Simulation summary

crystal	space group	system	method	lattice constant a [Å]	lattice constant c [Å]	density [g/cm³]	mean distance to the nearest neighbour [Å]
trigonal Ga₃PAsSb	P3m1	33% unlike-species pairs, P3m1 ordering	r²SCAN	4.070	19.96	5.067	2.441